Crystal & Symmetry & Case & Theory & Remark & Result \\
\hline
AlB2-type TiB$_2$ & - & (0001)-plane biaxial strain: +1% & DFT (PBEsol) & - & electronic DOS in a window of about ±0.2 eV centered on the Fermi energy 0.128 states/eV per atom; direction-averaged Drude plasma frequency 3.389 eV; ω$_p$ ∥ c 3.288 eV; product of resistivity and electron mean free path, averaged over directions 25.53 10⁻¹⁶ Ω m²; product of resistivity and electron mean free path in the ab plane 24.66 10⁻¹⁶ Ω m²; c-axis resistivity–mean free path product 27.48 10⁻¹⁶ Ω m² \\
Ga3AlP4 & I-42m & - & PBEsol+D3(BJ) & - & hole conductivity effective mass (directional harmonic mean) 0.248 mₑ \\
calcium nickel germanide (CaNi$_2$Ge$_2$) & #139 & constrained to the CaPd$_2$Ge$_2$ lattice & DFT (PBEsol) & - & electronic DOS in a window of about ±0.2 eV centered on the Fermi energy 0.606 states/eV per atom \\
TaNb & Pm-3m & - & r2SCAN meta-GGA & without LO-TO splitting & maximum zone-center phonon frequency (no LO-TO splitting) 193 cm-1 \\
Pt-Cu-Al compound PtCu$_2$Al & #164 & - & WC & - & electronic DOS in a window of about ±0.2 eV centered on the Fermi energy 0.417 states/eV per atom; average Fermi velocity 6.069 10⁵ m/s \\
H-phase AlTi$_2$N & - & (0001) in-plane biaxial strain of +1%, no out-of-plane cell relaxation & DFT (PBE) & - & electronic DOS in a window of about ±0.2 eV centered on the Fermi energy 0.488 states/eV per atom; strain energy E$_s$ 2.829 meV/atom; avg. in-plane stress (+ = tension) 3.618 GPa \\
cubic Rb$_2$Se & - & - & DFT (PBEsol) & - & theoretical minimum direct band gap 2.172 eV \\
gallium indium nitride (GaInN$_2$) & #115 & - & DFT (PBEsol) & - & elastic stiffness constant C$_{33}$ 220.0 GPa; elastic stiffness constant C$_{44}$ 104.9 GPa; Poisson's ratio (Hill) 0.298; Vickers hardness predicted by an empirical model 11.16 GPa; longitudinal acoustic velocity (polycrystalline average) 6.228 km s⁻¹; transverse elastic wave velocity in the polycrystal 3.340 km s⁻¹ \\